Within PBE0-D3(BJ) on a saddle from the learned potential OrbMol-v2, the gas-phase abstraction Rh(MeCp)(chd) + OH → Rh(cyclo[C(CH2)CHCHCHCH])(chd) + H2O (chd: 1,3-cyclohexadiene) (remark: not checked against measurements; DFT didn't confirm this saddle) is found to have a relative electronic energy of the doublet TS (separated reactants = 0) of -2.6 kJ/mol.